Computed values

Q: What does DFT (r2SCAN) give for LiSr2AgH6 [P4/mmm]?
A: The formation enthalpy is -0.43 eV atom⁻¹.

Task: estimate the r2SCAN+rVV10 result for RaSe [#63].
Answer: formation enthalpy -2.15 eV atom⁻¹

Q: What does r2SCAN+rVV10 give for K2Na3IO6 [#12]?
A: The formation enthalpy is -1.48 eV atom⁻¹.

Task: estimate the DFT (r2SCAN) result for LiSi8 [#160].
Answer: formation enthalpy 0.06 eV atom⁻¹